tetragonal Ti$_{2}$PbBaO$_{6}$ (space group P4/mmm) by TASK (remark: doubtful) -> conduction-band effective mass 0.73 mₑ